Calculated properties

compound; system; theory; remark; result
M-phase (P21/c) ZrO2 (100) film with 6 layers of metal ions and vacuum on both sides; H2O coverage of 4 per 28 Å² on each side; HSE06 on r²SCAN+rVV10 geometries; not checked against measurements; total energy referenced to the bulk monoclinic (P21/c) crystal and isolated H2O molecules at T = 0 K -175.2 meV per cation
Ca(OH)(H2O)6⁺ (aq); capped trigonal prismatic, singlet; B3LYP-D4/C-PCM with no outer waters; -; "Ca–OH bond length 2.269 Å; shortest Ca–OH2 bond length 2.410 Å; maximum Ca–O(water) bond length 2.686 Å"